Computed values

1. Li$_{3}$AgC$_{2}$O$_{6}$ [P1, No. 1]: PBE (remark: doubtful: it includes the strain energy of another functional's geometry) formation energy referenced to the P21/m phases of Ag$_{2}$CO$_{3}$ and Li$_{2}$CO$_{3}$ 15.45 meV/atom
2. InGaS3 [R3c]: PET-MAD-S 1.6 (machine-learned potential) incompressibility 75 GPa